Calculated properties

crystal	system	functional	result
gaseous GaCl2(hfac)	name: dichloro(hexafluoroacetylacetonato)gallium	ωB97M-V//ωB97X-D3(BJ)	carbon 2p content of the orbital containing the added electron in the relaxed negative ion 65 %; oxygen 2p content of the orbital containing the added electron in the relaxed negative ion 26 %; fluorine 2p content of the orbital containing the added electron in the relaxed negative ion 5 %; excess-electron orbital RMS radius (optimised anion) 1.9 Å
gaseous BMe2(acac)	name: (acetylacetonato)dimethylborane	ωB97M-V//ωB97X-D3(BJ)	carbon 2p content of the orbital containing the added electron in the relaxed negative ion 66 %; oxygen 2p content of the orbital containing the added electron in the relaxed negative ion 20 %; hydrogen 1s content of the orbital containing the added electron in the relaxed negative ion 9 %; residual weight of the relaxed anion's extra-electron orbital after projecting out the occupied free-atom shells 4 %; excess-electron orbital RMS radius (optimised anion) 2.0 Å